Simulation summary

AlN, Pt-for-Al substitution (Pt$_\text{Al}$), charge +2, spin 1/2, about Cs symmetry, nucleus: Al with 4 N at 1.87 to 1.96 Å, 3.25 Å from the atom with the most spin, mean of 2 alike / DD-PBE0 on HSE06 geometries (remark: the isotropic part lacks core polarization) / isotropic hyperfine parameter a for ²⁷Al 5.06 MHz / ²⁷Al dipolar hyperfine coupling b (A$_{∥}$ = a$_{iso}$ + 2b) 0.76 MHz